formula & system & functional & remark & total number of ruptured back bonds in the cell \\
\hline
F-substituted H/4H-SiC(000-1) (one H atop each outermost C, 6.1 H per nm² replaced) & 0.98 nm² cell & r2SCAN+rVV10 & a rebuilt layer, which a real surface needn't reach; on the hexagonally stacked one of this polytype's two terraces & 6 \\
Br-adsorbed W(110) (θ = 10.6 Br/nm², initially adsorbate-free surface) & 0.85 nm² cell & r2SCAN+rVV10 & - & 0 \\
Br-adsorbed ZrN(100) (θ = 4.8 Br/nm², initially adsorbate-free surface) & 0.84 nm² cell & r2SCAN+rVV10 & - & 0 \\